Calculated properties

- SSe2Zn3 (100) in Cmc2_1, No. 36, 11.7 Å film: PBEsol surface formation energy 0.38 J/m²
- Ge6Pb2Si3Sn (10-10) in P31m, No. 157, 18.7 Å film: LDA (remark: doubtful: it includes the strain energy of another functional's geometry) surface formation energy 0.78 J/m²
- Sc2AlN3 in Immm, (001) surface, 9.2 Å film: PBE surface formation energy 2.53 J/m²
- ordered InP0.4As0.6 (11-20) in R3m, No. 160, 8.6 Å film: rVV10 (remark: doubtful: it includes the strain energy of another functional's geometry) surface formation energy 0.64 J/m²
- face-centered cubic gold (001), 10.2 Å film: LDA (VWN) (remark: doubtful: it includes the strain energy of another functional's geometry) surface formation energy 1.38 J/m²; vs observed: Au (Fm-3m): mean surface energy = 1.41 J/m² (at melting point, in vacuum, zero creep)
- Pb4SeSnTe4 (11-20) in R3m, No. 160, 9.1 Å film: PBE surface formation energy 0.21 J/m²
- Nb2Se3 (010) in P2_1/m, No. 11, 5.2 Å film: LDA (remark: doubtful: it includes the strain energy of another functional's geometry) surface formation energy 1.05 J/m²
- Sc3AlN4 in P21/m, (010) surface, 7.7 Å film: SCAN (remark: doubtful: it includes the strain energy of another functional's geometry) surface formation energy 2.94 J/m²
- PtGe2 (platinum digermanide) in Pnnm, No. 58, (010) surface, 9.3 Å film: r2SCAN (remark: doubtful: it includes the strain energy of another functional's geometry) surface formation energy 1.27 J/m²
- In3NP2 (11-20) in P3m1, No. 156, 7.9 Å film: PBEsol surface formation energy 0.53 J/m²
- CCl2N2Sr2 (100) in C2/m, No. 12, 14.3 Å film: revPBE surface formation energy 0.64 J/m²
- ordered Sc0.5In0.5N (110) in P4/mmm, No. 123, 9.2 Å film: PBE surface formation energy 0.86 J/m²
- MoSi6W2 (001) in C222, No. 21, 6.6 Å film: optB88-vdW (remark: doubtful: it includes the strain energy of another functional's geometry) surface formation energy 2.14 J/m²
- LaTaO4 (lanthanum tantalate) in P2/c, No. 13, (010) surface, 5.7 Å film: r2SCAN+D3(BJ)-ATM surface formation energy 0.79 J/m²
- B2 CoFe (110) in Pm-3m, No. 221, 11.9 Å film: PBEsol surface formation energy 2.65 J/m²
- Al2As2BSb (100) in Imm2, No. 44, 5.8 Å film: PBE+D3(BJ) (remark: doubtful: it includes the strain energy of another functional's geometry) surface formation energy 1.01 J/m²
- ordered In0.75Al0.25As (010) in Cm, No. 8, 8.4 Å film: revTPSS (remark: doubtful: it includes the strain energy of another functional's geometry) surface formation energy 0.49 J/m²
- AsGa3PSb (11-20) in P3m1, No. 156, 6.2 Å film: PET-MAD-S 1.6+D3(BJ) (machine-learned potential) surface formation energy 0.79 J/m²
- HfMoN2 in P-6m2, (11-20) surface, 8.8 Å film: r2SCAN surface formation energy 2.34 J/m²
- LiSn (110) in P2/m, No. 10, 8.1 Å film: SevenNet-l3i5 (machine-learned potential) surface formation energy 0.34 J/m²
- GeN2OSi (100) in P2_1, No. 4, 14.3 Å film: SevenNet-l3i5 (machine-learned potential) surface formation energy 1.66 J/m²
- S5Ta2 (010) in Pmmn, No. 59, 22.5 Å film: WC (remark: doubtful: it includes the strain energy of another functional's geometry) surface formation energy 0.62 J/m²
- PbTi3 (0001) in P6_3/mmc, No. 194, 7.1 Å film: SevenNet-0 (machine-learned potential) surface formation energy 1.20 J/m²
- LaNi2Si (11-20) in R-3m, No. 166, 6.0 Å film: PBE (remark: doubtful: it includes the strain energy of another functional's geometry) surface formation energy 1.41 J/m²